Simulation summary

HSE06 run on C8H12O4 (P-1) finished: computed band-gap energy = 5.00 eV
HSE06 run on Co4(C2O4)(PO4)2·2H2O (P21/c) finished: computed E_g^dir = 4.26 eV